Calculated properties

intermediate in the aqueous cleavage of the Si-O bond of Si(OH)3-OSi(OH)3 (a cluster model of SiO2) by water (helped by H2PO4⁻), 3 further explicit waters, etchant at 1 mol/L, associative path; at this point: adduct / B3LYP-D4/C-PCM / Si–O distance to the leaving group: 1.805 Å